## cadmium(II) telluride, phosphorus–arsenic defect pair ($\mathrm{P_{Te}}$–$\mathrm{As_{Te}}$), charge +2, C1 symmetry, further mode above the host's phonon bands: the highest of 4 calculated, largest on a Cd with 3 Te as neighbours
DFT (r2SCAN) results
remark: the defect has a further local mode, which wasn't calculated
harmonic frequency ω: 180 cm-1

## gallium mononitride, nitrogen–nitrogen defect pair ($\mathrm{N_{i}}$–$\mathrm{N_{i}}$), charge +1, C1 symmetry, atom: one of the defect's two N, with 2 N and 1 Ga as neighbours
DFT (r2SCAN) results
Einstein wavenumber ν̃_E in the stiffest direction with the remaining atoms held fixed: 1046 cm-1
middle principal Einstein frequency of the atom with the rest of the lattice held fixed: 862 cm-1
lowest vibrational wavenumber from the single-atom partial Hessian (all other atoms frozen): 334 cm-1

## α-tin(II) oxide, hydrogen–vacancy defect pair ($\mathrm{H_{i}}$–$\mathrm{V_{Sn}}$), charge -1, C1 but nearly Cs symmetry, local vibrational mode: the 2nd highest of 3, a bend or wag of H across its bond to O
DFT (r2SCAN) results
deuterium isotopic shift Δν in the harmonic approximation (D substituted for the defect H): -190.4 cm-1
ratio of harmonic wavenumbers before and after replacing the H atom in the defect with deuterium: 1.328
harmonic isotopic shift on replacing ¹⁶O with ¹⁸O at a site 0.97 Å from the defect's H: -3.7 cm-1

## wurtzite-structure AlN containing 8.33 at.% zinc and 8.33 at.% tin relative to total cations, zero stress, one Al$_{40}$Zn$_4$Sn$_4$N$_{48}$ SQS supercell, coherent switching path through the planar layered-hexagonal structure
r2SCAN+rVV10 results
transition-state cell volume normalized per cation site: 20.52 Å3
lattice parameter ratio c/a of the transition-state structure: 1.290
computed energy gap (at the transition state): 2.53 eV

## amorphous oxide with a metal composition of In:Ga:Zn = 4:1:1, O atom (bonded to 2 In and 1 Zn; to 3 In and 1 Zn without the defect; 1.96 Å from the defect) at interstitial H (charge +1; as a hydroxyl; nearest metals Zn at 2.3 Å, Ga at 2.5 Å, In at 2.6 Å, In at 3.4 Å and In at 3.4 Å)
DFT (r2SCAN) results
remark: such values missed their lab check; a learned potential made the glass; includes a lasting rearrangement of the glass
¹⁷O quadrupolar coupling constant C_Q: 3.08 MHz
η (EFG): 0.23

## the reaction Ti(CH3)* → Ti* + CH3* on Si/Ti-terminated C54-TiSi2(131) (axes a < b < c)
rev-vdW-DF2 results
remark: this method puts whole depositions too far uphill
ΔE$_{rxn}$ (species adsorbed separately): 0.42 eV

## amorphous oxide with a metal composition of In:Ga:Zn = 3:1:2, O atom (neighbours Zn at 1.98 Å (which has 5 O), In at 2.06 Å (5 O), In at 2.18 Å (5 O); 3.78 Å from the defect) at an O vacancy with one H 4.4 Å away (charge -1; as H on metal; the missing O was bonded to 3 In; the metals nearest to the vacant site are In at 1.5 Å, In at 2.2 Å, Ga at 2.5 Å, In at 2.7 Å and In at 3.5 Å)
DFT (r2SCAN) results
remark: such values missed their lab check; a learned potential made the glass; it may ionize in a larger cell; metals trap two of the electrons, and in HSE06 such forms are almost never as stable as charge +1; includes a lasting rearrangement of the glass
¹⁷O quadrupolar coupling constant C_Q: 5.31 MHz
η (EFG): 0.50

## amorphous Si3N4 with 4.3 NH2 and 4.3 NH per nm², etch step (*N)SiF3 + HF(g) + H2O(g) → *NH + H2O(g) + SiF4(g) (HF breaking the last Si-N back bond, with H2O as the proton's relay; once the site has reacted with 2 HF), at the Si that starts bonded to F at 1.58, F at 1.58, F at 1.58 and N at 1.67 Å, whose 1.67 Å bond breaks, 1.16 nm² cell
r2SCAN+rVV10 results
remark: its edge-sharing tetrahedra may be unusually reactive; one patch of a glass that a learned potential made; one site of one small amorphous model; the surface is metastable, as it has a lower form
N–H distance of the newly created bond at the product geometry: 1.01 angstrom

## S diffusion along the coincidence-site-lattice interface between Cu(111) and N-terminated WC-structured TaN(0001), 4:3 heterointerface supercell, azimuthal angle 30°, misfit strain of -0.6% and -0.6% accommodated in TaN
DFT (r2SCAN) results
remark: this method missed its lab check; an idealized interface
E$_a$ along [$\bar{1}$01], with any defect formation energy included: 0.92 eV
E$_a$ along [1$\bar{2}$1], with any defect formation energy included: 0.92 eV
activation energy difference relative to bulk diffusion, along the easiest direction: -0.55 eV
Q$_{gb}$,min − Q$_{bulk}$ + E$_{seg}$: -0.60 eV

## adsorbate-free Ge(100) with buckled Ge-Ge dimers in a p(2×2) arrangement, O atom (bonded to C, and to Ge of the surface) of intact adsorbed CF3COOH, surface concentration Γ = 0.78 nm⁻²
PBEsol ΔSCF on r2SCAN+rVV10 geometries results
remark: not checked against measurements
E$_B$(O 1s) − E$_B$(O 1s, O bonded to C in CF$_3$COOH gas): -3.70 eV

## bixbyite diindium trioxide in Ia$\bar{3}$, oxygen–hydrogen defect pair ($\mathrm{O_{i}}$–$\mathrm{H_{i}}$), μ$_{tot}$(q = 0) = 1 μB, μ$_{tot}$(q = -1) = 0 μB
DD-r2SCAN results
remark: one charge is never the lowest (negative U); such barriers missed their lab check, and real ones can be far lower
classical thermal barrier for electron capture from the 1D configuration-coordinate model, starting charge state 0: 0.00 eV
Marcus electron-capture barrier, q = 0: 0.00 eV

## α-cristobalite SiO2(101) with 4.9 single silanols per nm², loss peak (mostly the O-H stretch of weakly hydrogen-bonded OH bonded to Si; the lower in wavenumber of 2 such) in the infrared difference spectrum (after less before, reacting groups only, field normal to the surface, 20 cm-1 line width) of the step Al-O-H* + HfCl4 → Al-O-HfCl3* + HCl (earlier: AlMe3 monomer binds at O-H and loses Me as CH4, then H2O replaces the grafted group's Me with OH, releasing CH4 (twice)), 1.6 nm² cell
r2SCAN+rVV10 results
remark: such values missed their lab check in r2SCAN+rVV10; the product may have lower forms
harmonic frequency ω: 3705 cm-1

## C on Hf's site near the interface of amorphous HfO2 on amorphous SiO2, 0.1 Å into the amorphous SiO2 from interface 2, at a site bonded to 7 O
HISS results
remark: one site in one model; includes a wider rearrangement of the stack; involves a charge at which the stack's own anions bond to each other; not converged with the cell's size; its depth differs with its charge; the same calculation in HSE06 missed its lab check
Hubbard U of the defect level, U_eff, with q = +1 as the middle charge state: -1.14 eV

## gaseous Sb(tBu)Cl2, name: (tert-butyl)dichloroantimony
ωB97M-V//ωB97X-D3(BJ) results
Sb 5p AO contribution to the excess-electron MO (optimized anion): 79 %
Cl 3p AO contribution to the excess-electron MO (optimized anion): 17 %
rms radius of the anion orbital holding the extra electron after geometry relaxation: 2.0 angstrom

## amorphous oxide with a metal composition of In:Ga:Zn = 2:1:1, In atom (bonded to 7 O at 2.13 to 2.62 Å), melt-quench model no. 8, without defects
DFT (r2SCAN) results
remark: such values missed their lab check, which had only other elements; a learned potential made the glass
indium-115 quadrupolar coupling C_Q: -166 MHz
η (EFG): 0.64

## aqueous cleavage of the Si-Si bond of SiH2-SiH2 in the ring SiH2(SiH2)4 (a cluster model of amorphous silicon) by water, +3 explicit H2O, pure H2O, direct, no adduct
ωB97M-V/SMD//B3LYP-D4 results
remark: this method missed its lab check
electronic energy of the reactant complex relative to the isolated reactants: -28.7 kJ mol⁻¹
electronic energy of the first transition state relative to the separated reactants (Si-O forms, Si-Si breaks and 2 H transfers): 75.1 kJ/mol
E$_{el}$(INT, bond broken, new group on the center) − E$_{el}$(separated reactants): 55.6 kJ mol⁻¹
electronic energy of the second saddle point (2 H transferred) relative to the separated-reactant asymptote: 71.3 kJ mol⁻¹
relative electronic energy of the product complex (separated reactants set to zero): -89.9 kJ mol⁻¹

## the aqueous cleavage of the Ge-Ge bond of Ge(OH)3-GeH3 (a cluster model of germanium) by acid hydrolysis with H3O⁺, 3 further explicit waters, etchant at 1 mol/L, associative path
PBE0-D3(BJ)/SMD//B3LYP-D4 results
remark: this method missed its lab check; in ωB97M-V/SMD it lies below a neighboring minimum, so is no barrier from that side; probably too high, as the hydronium must stay beside the bond
Gibbs free energy change at 25 °C from the separated reactants to the third transition state (2 H transfers): 177.4 kJ mol⁻¹

## aq. reaction producing CdF(OH)(H$_2$O)$_2$ + TeH$_2$ from HF + Cd(OH)(TeH)(H$_2$O)$_2$, non-ionized species at 1 mol·L⁻¹ in pure water, solvent not modeled explicitly
r2SCAN-D4/SMD//B3LYP-D4 results
remark: checked against only a few measurements; the continuum hydrates HF too weakly
ΔG$_{rxn}$ at 25 °C: 55.6 kJ mol⁻¹

## (110)-oriented GaP surface, otherwise free of adsorbates, reaction AsH2C(CH3)3(g) + Cl* → AsHC(CH3)3* + HCl(g) (exchange with a surface group; the molecule's H atom bonds to the surface group's Cl atom, and the rest of the molecule stays on the surface) at a surface Ga atom, a neighbouring P is H-terminated, 1.25 nm² supercell
HSE06-D3(BJ)//r2SCAN+rVV10 results
remark: its k-points omit Γ, so the gap may be too wide
computed thin-slab band gap with surface states for the starting surface: 2.39 eV
E$_{HOMO}$ − E$_{vac}$ of the slab before the reaction step: -6.27 eV
slab ε$_{LUMO}$ referenced to the vacuum level (before reaction): -3.88 eV
computed post-reaction bandgap of the thin slab with surface states included and any volatile product desorbed: 2.06 eV
post-reaction HOMO level of the slab relative to E$_{vac}$ (any gaseous by-product removed): -5.55 eV
E$_{LUMO}$ of the reacted slab vs. vacuum (any gas-phase product removed): -3.49 eV

## ZrO$_2$ + 6.25 at.% Si + 6.25 at.% Sn (cation basis), orthorhombic Pbca, antipolar, zero stress, one Zr$_{28}$Si$_2$Sn$_2$O$_{64}$ special quasirandom structure (SQS)
r2SCAN+rVV10 results
remark: not checked against measurements
shortest axis of the pseudocubic unit cell: 5.004 angstrom
intermediate axis length of the pseudocubic unit cell: 5.083 angstrom
length of the longest pseudocubic cell edge: 5.220 angstrom

## CH$_2$CCHC(a) → CH$_2$C(a) + CHC(a) on carbon-precovered iridium (111) at 3.9 C nm⁻², A = 1.03 nm²
harmonic transition-state theory on optB88-vdW//rev-vdW-DF2 results
remark: the same calculation in rev-vdW-DF2 missed its lab check on clean surfaces' barriers; the layer rearranges into a higher form than its reference, and a lower one may exist; the search may have missed a lower arrangement of the layer
lg(k$_{fwd}$/s⁻¹) at 200 °C: -3.0
lg(k$_{fwd}$/s⁻¹) at 300 °C: 0.0
lg(k$_{fwd}$/s⁻¹) at 400 °C: 2.1
common logarithm of the rate constant of the back reaction in s⁻¹ per site, at 300 °C and unit coverages: 4.1

## monoclinic HfO2 in P21/c, Al on Hf's site next to interstitial Cu, charge -1, spin 1/2, about C1 symmetry, nucleus: Cu with 2 O at 1.92 to 1.95 Å, 1 Al at 2.53 Å and 3 Hf at 2.60 to 2.84 Å, part of the defect and with the most spin
PBEsol on HSE06 geometries results
remark: transition-metal guests' couplings missed their lab check; this charge is never the stable one
A$_{iso}$(⁶³Cu): 1743 MHz
anisotropic part (A∥ − A$_{iso}$)/2 of the ⁶³Cu hyperfine interaction: 45.9 MHz

## cobalt monosilicide in P2$_1$3, V_Co–B complex, B coordinated by 3 Co and 4 Si
r2SCAN+rVV10 on rescaled r2SCAN geometries results
remark: not checked against measurements
binding energy E$_b$ between the vacancy and the B interstitial (zero-point vibrations omitted, positive if binding is favourable): 0.47 eV
trapping energy of interstitial boron at the vacancy (positive if trapping is favourable, including r2SCAN zero-point energy): 0.52 eV

## Pt4 cluster adsorbed on clean RuAl(110), most stable structure located, not reacted with the substrate
RPBE results
remark: the same calculation in r2SCAN+rVV10 missed its lab check; a larger cell may hold a lower, longer shape
average adatom–adatom binding energy per atom of the cluster, isolated-adatom reference (positive = attractive): 0.06 eV
binding energy of one atom to the rest of the adsorbed cluster, relative to an isolated adatom (positive if bound): -0.11 eV
E$_{form}$ per atom (vs. bulk metal): -0.09 eV
cohesive energy per atom of the adsorbed cluster, including its bonding to the surface, vs. free atoms (positive = bound): 4.92 eV
ΔE of fission into supported clusters of size 2 and 2: 0.29 eV

## a single P adatom on Mo(100)
DFT (PBEsol) results
remark: not checked against measurements
energy change on adsorbing an isolated atom on the surface (negative if bound): -7.410 eV

## 4H-carborundum, defect pair of vanadium substituting for silicon and fluorine substituting for carbon, 4H polytype, charge -1, spin 3/2, on the hexagonal site of Si and the quasi-cubic site of C, about Cs symmetry, nucleus: C with 3 Si at 1.84 to 1.85 Å and 1 V at 2.13 Å, 2.13 Å from the atom with the most spin, mean of 2 alike
PBEsol on HSE06 geometries results
¹³C isotropic hyperfine parameter a$_{iso}$: -6.61 MHz
dipolar ¹³C hyperfine coupling constant T (A∥ = a$_{iso}$ + 2T): -0.50 MHz
Voronoi spin population of the atom: 0.022 electrons

## H_i near the HfO$_2$/SiO$_2$/Si$_{0.5}$Ge$_{0.5}$(001) interface (Si$_{0.5}$Ge$_{0.5}$ strained to Si), 0.6 Å into the amorphous SiO2 from interface 1, the upper (001) face of Si0.5Ge0.5 against SiO2, bonded to 1 Ge + 1 Si at charge +1, bonded to 1 Si at charge -1
DFT (r2SCAN) results
remark: one site in one model; its rebonding leaves an atom further out short of a bond; its depth differs with its charge; the same calculation in HSE06 missed its lab check
+1/0 trap level above the Si$_{0.5}$Ge$_{0.5}$ valence band edge: 0.01 eV

## the aqueous cleavage of the Ge-Ge bond of Ge(OH)F2-GeH3 (a cluster model of germanium) by water, 3 further explicit waters, in pure water, associative path
ωB97M-V/SMD//B3LYP-D4 results
remark: this method missed its lab check; ωB97M-V's barriers for Ge and SiGe are far above those from measured etch rates
Gibbs free energy barrier at 25 °C (largest rise from the reactants or any preceding minimum): 179.9 kJ mol⁻¹
log10 of the per-bond transition state theory rate in s⁻¹ at 25 °C in pure H2O: -18.7

## O vacancy decorated with 2 H atoms near the amorphous Al$_2$O$_3$/amorphous SiO$_2$ interface, distance from interface 1 into the amorphous SiO$_2$: 0.5 Å
hybrid DFT (HSE06) results
remark: one site in one model; not checked against measurements
binding energy of 2 H relative to free atoms (positive = bound), in charge state 0 before and after: 4.95 eV
total detachment energy of 2 H to free atoms, Fermi level at the conduction band edge of amorphous Al$_2$O$_3$: 5.68 eV

## elemental silicon, manganese–gold defect pair ($\mathrm{Mn_{i}}$–$\mathrm{Au_{Si}}$), charge +1, spin 3/2, about C3v symmetry, nucleus: Si with 4 Si at 2.34 to 2.35 Å, 4.84 Å from the atom with the most spin, mean of 3 alike
r2SCAN on HSE06 geometries results
remark: may be spin-contaminated; sensitive to the k-mesh; the isotropic part lacks core polarization
Si-29 contact hyperfine constant: -9.02 MHz
²⁹Si anisotropic HFCC A$_{aniso}$ (A∥ = A$_{iso}$ + 2A_aniso): -0.84 MHz

## zinc-blende GaAs in F-43m, S on As's site next to a vacancy of Ga, charge -2, atom: As with 3 Ga at 2.42 to 2.43 Å, 2.2 Å from the defect
DFT (r2SCAN) results
ground-state q$_{Bader}$(As): -0.51 e
shift in the QTAIM atomic charge of As from its value in the defect-free crystal: 0.16 e

## Al(C$_2$H$_5$)$_2$F_ads → Al(C$_2$H$_5$)$_2$_ads + F_ads on aluminum-terminated Ni$_2$Al$_3$(10$\bar{1}$1)
RPBE//rev-vdW-DF2 results
remark: this method puts whole depositions too far uphill
ΔE$_{rxn}$ (species adsorbed separately): 0.11 eV